wurtzite boron phosphide, boron-on-phosphorus antisite defect (B_P) | hybrid DFT (HSE06) (remark: further charges may be stable) | (-/2-) CTL above the VBM: 0.88 eV | (-/2-) CTL below the CBM: 0.83 eV